Compound & Symmetry & System & Theory & Remark & Threshold defect concentration (lowering the lattice thermal conductivity at 300 K by 10%) [cm⁻³] & Threshold defect concentration (lowering the lattice thermal conductivity at 300 K by 50%) [cm⁻³] \\
\hline
4H-SiC & P63mc & Rh on C's site, 4H polytype, quasi-cubic (k) C site, charge -1, Rh relaxed off the site, no free-carrier scattering, averaged over directions & r2SCAN + T-matrix and Boltzmann transport & this method missed its lab check on dopants that give free carriers; the defect's scattering is probably a little low & 1.2e+18 & 3.3e+19 \\